Mg at the Mo(110)/TaN(0001) coincidence interface with N-terminated WC-type TaN (most stable site, one solute atom per 1.05 nm², matched at 15:14 surface cells, rotated by 0.4°, TaN strained by 1.4% and -0.7%) was studied in r2SCAN meta-GGA (remark: an idealized interface, with no sites tried inside the TaN), where its minimum Mg-N distance from the solute equals 2.15 Å, its minimum Mg-Mo distance from the solute equals 2.72 Å, its minimum Mg-Ta distance from the solute equals 2.76 Å, its Mg solute charge from Bader analysis equals 1.64 e and its Voronoi volume of the Mg solute equals 14.3 Å^3.

Within DD-PBE0 on r2SCAN geometries, interstitial Ir in amorphous SrTiO3 (mean over cells' lowest sites) (remark: not checked against measurements; a learned potential made the glass) is found to have a (3+/2+) defect level above the top of the valence band of 2.64 eV, a (2+/1+) defect level above the top of the valence band of 2.74 eV and a (1+/1-) defect level above the top of the valence band of 3.88 eV.

An ordered monolayer of the sulfonic acid C18H38O3S (R-SO3H → RSO3* + ½ H2, R = octadecyl) on bare W(110) (4.04 molecules per nm², 2 per cell) was studied in r2SCAN+rVV10 on rev-vdW-DF2 geometries (remark: this kind of calculation missed its lab check; such changes were mostly too negative; its size may be too small, as electrons may leak into the layer), where its work function change upon coating equals -3.46 eV.

H_i near the SiO2/4H-SiC(11-20) interface (0.1 Å into the amorphous SiO2 from interface 1, bonded to 1 C at charge +1, bonded to 2 Si at charge -1, Fermi level at the VBM of 4H-SiC, against H2 molecules) was studied in HSE06 hybrid DFT (remark: one site in one model; not checked against measurements), where its formation energy for a defect charge of +1 equals -0.34 eV and its formation energy for a defect charge of 0 equals 1.67 eV.

gaseous SiF3(dmae) (name: (2-dimethylaminoethoxy)trifluorosilane) was studied in G0W0@ωB97X-D3(BJ)//ωB97X-D3(BJ), where its ionization energy of occupied level 1, counted from the highest, degenerate levels grouped equals 10.9 eV, its ionization energy of occupied level 2, counted from the highest, degenerate levels grouped equals 11.5 eV, its ionization energy of occupied level 3, counted from the highest, degenerate levels grouped equals 12.1 eV, its ionization energy of occupied level 4, counted from the highest, degenerate levels grouped equals 13.8 eV, its ionization energy of occupied level 5, counted from the highest, degenerate levels grouped equals 13.9 eV and its ionization energy of occupied level 6, counted from the highest, degenerate levels grouped equals 13.9 eV.

the gas-phase silylation reaction SiH2I2 + Si2Cl6 → SiHI2SiCl3 + SiHCl3 was studied in r2SCAN-D4//ωB97X-D3(BJ) (remark: not checked against measurements), where its activation enthalpy ΔH‡ at 298 K for the singlet pathway from isolated reactants equals 257.5 kJ mol⁻¹.

H transfer to the surface, SiH2OC(CF3)(CHC(CF3)(O))* → SiHOC(CF3)(CHC(CF3)(O))* + H*, on Ir(100) was studied in harmonic transition-state theory on rev-vdW-DF2 (remark: this method missed its lab check on barriers; no saddle was found on the path), where its log10(kf/s⁻¹) at 200 °C equals 12.1, its log10(kf/s⁻¹) at 300 °C equals 12.4, its log10(kf/s⁻¹) at 400 °C equals 12.6 and its log10 of the backward rate constant in site⁻¹ s⁻¹ at 300 °C and unit coverages equals 1.2.

An In atom (bonded to 4 O and 1 H; to 4 O without the defect; 2.24 Å from the defect) at interstitial H (charge -1; as H on metal; nearest metals Zn at 1.7 Å, In at 2.1 Å, In at 2.2 Å, In at 3.0 Å and In at 3.0 Å) in indium zinc oxide (amorphous, 2 In per 1 Zn) was studied in r2SCAN meta-GGA (remark: not checked against measurements; a learned potential made the glass; usually not the lowest form at this charge; without the cell's charged background, about 0.2 eV higher per unit of positive charge; with the core hole its sign may differ), where its In 1s BE shift (initial state only) vs. mean In BE of the defect-free film equals 0.14 eV and its initial-state ΔBE(In 1s) vs. the same atom without the defect equals -0.04 eV.

Within HSE06 hybrid DFT, C on O's site next to Nb on Zr's site in monoclinic ZrO2 [P21/c] (charge 0, spin 1/2, on the O site with 4 Zr at a mean 2.21 Å, about C1 symmetry, nucleus: O with 1 Nb at 2.03 Å and 2 Zr at 2.10 to 2.16 Å, 2.74 Å from the atom with the most spin) (remark: this charge is never the stable one) is found to have a p-orbital spin population in the atom's PAW sphere of 0.012 electrons.

A substitutional lanthanum impurity at the zirconium site complexed with a substitutional strontium impurity at the hafnium site in ordered Hf0.5Zr0.5O2 [Pc, #7] (an ordered alloy, in its lowest form at each charge) was studied in r2SCAN meta-GGA (remark: the supercell may bias an open shell's anisotropy; not checked against measurements), where its lowest principal elastic dipole moment at charge 0 (positive sign: defect expands the lattice) equals 27.3 eV, its median of the three elastic dipole tensor eigenvalues for the defect with charge 0 (positive when the crystal tends to expand) equals 40.9 eV and its maximum eigenvalue of the elastic dipole tensor Pij for q = 0 (positive = expansive) equals 47.6 eV.

gaseous Ge(hmds)2 (name: bis(bis(trimethylsilyl)amido)germanium) was studied in ωB97X-D3(BJ), where its Ge Hirshfeld charge equals 0.35 e and its Hirshfeld charge on each bis(trimethylsilyl)amido ligand equals -0.17 e.

Within LAK on r2SCAN geometries, an O atom (bonded to 3 Ga; 2.91 Å from the defect) at an O vacancy holding one H (charge -1; as H on metal; the missing O was bonded to 1 In and 2 Ga; nearest metals In at 1.8 Å, Ga at 2.0 Å, Ga at 2.2 Å, Ga at 3.3 Å and Ga at 3.5 Å) in indium gallium oxide (amorphous, 1 In per 5 Ga) (remark: such values missed their lab check; a learned potential made the glass; metals trap two of the electrons, and in HSE06 such forms are almost never as stable as charge +1) is found to have a ¹⁷O quadrupolar coupling constant C_Q of 4.97 MHz.

the Pt(111)/w-Al0.67Sc0.33N(0001)/Pt(111) capacitor in short circuit (8 cation planes thick, ordered alloy with zigzag chains of the rarer cation, fcc Pt strained to fit the film, abrupt single-domain model, polarized from bottom to top, with one N vacancy in the layer of cation plane 7 from the bottom, one per 55 Å², neutral cell, planes counted from the interface that the polarization points away from) was studied in r2SCAN+rVV10 (remark: not checked against measurements), where its out-of-plane component of the cation–anion relative polar displacement for cation layer 1 equals 0.42 Å, its out-of-plane component of the cation–anion relative polar displacement for cation layer 2 equals 0.49 Å, its out-of-plane component of the cation–anion relative polar displacement for cation layer 3 equals 0.49 Å, its out-of-plane component of the cation–anion relative polar displacement for cation layer 4 equals 0.49 Å, its out-of-plane component of the cation–anion relative polar displacement for cation layer 5 equals 0.48 Å and its out-of-plane component of the cation–anion relative polar displacement for cation layer 6 equals 0.48 Å.

tetragonal AlTi [P4/mmm, #123] (L10 structure, in biaxial tension in (100), equal strains in the plane, free along its normal) was studied in r2SCAN meta-GGA (remark: run without spin, though a magnetic state lies lower at the highest stress), where its dilatation (V − V0)/V0 at ε_biaxial = 0.8% equals 0.8 %, its dilatation (V − V0)/V0 at ε_biaxial = 2% equals 1.9 %, its dilatation (V − V0)/V0 at ε_biaxial = 4% equals 3.4 %, its dilatation (V − V0)/V0 at ε_biaxial = 6% equals 5.0 %, its dilatation (V − V0)/V0 at ε_biaxial = 8% equals 6.2 % and its dilatation (V − V0)/V0 at ε_biaxial = 9% equals 6.5 %.

Within PBEsol on HSE06 geometries, a substitutional aluminum impurity at the tin site complexed with a substitutional indium impurity at the tin site in tetragonal rutile SnO2 (charge -1, spin 1/2, about Cs symmetry, nucleus: Sn with 6 O at 2.02 to 2.11 Å, 3.72 Å from the atom with the most spin) (remark: the isotropic part lacks core polarization) is found to have a ¹¹⁹Sn isotropic hyperfine parameter of 35.2 MHz and an axial component b of the tin-119 hyperfine tensor (A∥ = A_iso + 2b) of -0.33 MHz.

Within DD-RSH-CAM, a substitutional nitrogen impurity at the oxygen site in rhombohedral TiBaO3 (remark: this method missed its lab check) is found to have a (4+/3+) defect level above the top of the valence band of 1.82 eV, a (4+/3+) defect level below the bottom of the conduction band of 3.37 eV, a (3+/2+) defect level above the top of the valence band of 2.29 eV, a (3+/2+) defect level below the bottom of the conduction band of 2.90 eV, a (2+/1-) defect level above the top of the valence band of 2.42 eV and a (2+/1-) defect level below the bottom of the conduction band of 2.78 eV.

MoO2Cl2 on fluorinated bixbyite In2O3(111) (10.1 F/nm²) (coverage 0.56 per nm², intact) was studied in r2SCAN+rVV10 (remark: not checked against measurements; one of several forms of this termination; at best metastable, as a reacted form is lower in r2SCAN+rVV10), where its adsorption energy (negative if bound) equals -1.68 eV.

Within optB88-vdW//rev-vdW-DF2, HCO adsorbed on Mo(321) precovered with 1.8 acac per nm² (1.67 nm² cell, acac: acetylacetonate) (remark: the same calculation in rev-vdW-DF2 missed its lab check on clean surfaces; the layer has a lower arrangement that the search missed) is found to have an E_form (ref. CH4(g), H2O(g), H2(g)) of 0.14 eV.

A Zn atom (bonded to 4 O at 1.94 to 2.05 Å) in amorphous Ga-Zn oxide (Ga:Zn = 1:5) (defect-free, quenched sample 4) was studied in r2SCAN with semicore states (remark: such values missed their lab check; a learned potential made the glass), where its ⁶⁷Zn NQCC (C_Q) equals 24.0 MHz.

The etch step HF(g) → F (on 1 Ge) + H (on 1 O) (HF splitting its H-F bond, starting over Ge and O) on adsorbate-free rutile GeO2(110) (1.07 nm² cell) was studied in HSE06-D3(BJ)//r2SCAN+rVV10 (remark: not checked against measurements; sensitive to the slab's thickness), where its product energy minus the sum of the isolated reactant energies equals -1.79 eV.

A substitutional lanthanum impurity at the hafnium site complexed with a substitutional tantalum impurity at the hafnium site in ferroelectric orthorhombic HfO2 (charge -3, spin 1/2, about C1 symmetry, nucleus: O with 2 Hf at 2.03 to 2.09 Å and 1 Ta at 2.09 Å, 2.09 Å from the atom with the most spin) was studied in HSE06 hybrid DFT (remark: the electron may be partly the host's own), where its ¹⁷O Fermi contact term equals -0.58 MHz, its A_dip(¹⁷O) (A∥ = A_iso + 2A_dip) equals -3.95 MHz, its nuclear quadrupole coupling constant of ¹⁷O equals 2.47 MHz, its EFG asymmetry (Vxx − Vyy)/Vzz equals 0.50, its site spin magnetisation (Voronoi-cell integration) equals 0.037 electrons and its p-orbital spin population in the atom's PAW sphere equals 0.010 electrons.

Within DD-r2SCAN, a substitutional iron impurity at the silicon site in orthorhombic Si2N2O [Cmc2_1, #36] (net spin 3 μB at charge +1 and 4 μB at charge 0) (remark: the spin is unsure; such values missed their lab check) is found to have a vertical emission energy for radiative capture of an electron by the defect in charge state +1 of 6.01 eV, an optical ionization energy (vertical) for electron detrapping from charge 0 of 7.87 eV, a vertical optical emission energy, defect to valence band, charge 0 before capture of 0.18 eV and a vertical photoionisation energy for hole release from charge state +1 of 2.03 eV.

A substitutional cadmium impurity at the gallium site complexed with a substitutional manganese impurity at the gallium site in GaN (charge +1, spin 1, about Cs symmetry) was studied in r2SCAN on HSE06 geometries, where its integrated spin density summed over all Cd sites equals 0.01 electrons, its integrated spin density summed over all Ga sites equals 0.11 electrons, its integrated spin density summed over all Mn sites equals 1.96 electrons and its integrated spin density summed over all N sites equals -0.07 electrons.

Within HISS, a substitutional aluminum impurity at the carbon site in 4H-SiC [P6_3mc, #186] (on the quasi-cubic site of C, net spin 0 μB at charge +5 and 1 μB at charge +4) (remark: it has rearranged away from the named sites; an unsure charge correction; such barriers missed their lab check, and real ones can be far lower) is found to have a classical h⁺ capture barrier (CCD curve crossing, q_initial = +4) of 0.03 eV and a nonradiative hole capture barrier in the Marcus approximation, charge state +4 before capture of 0.03 eV.